Simulation summary

TASK gives near-interface O vacancy in GeO2/Ge(110) (within a-GeO2, 5.2 Å beyond interface 1, first shell of 2 Ge) (remark: one site in one model; shallow levels aren't counted; a charge may be bound only by the small cell) a stable charge with the Fermi level at the VBM of Ge of 0.00 e and a stable charge with the Fermi level at the CBM of Ge of -2 e.